| formula | space group | method | enthalpy of mixing ΔH_mix from the C2/c end members La2SO6 and La2SeO6 [meV/atom] |
|---|---|---|---|
| monoclinic La4SeSO12 | C2 | DFT (PBEsol) | 2.195 |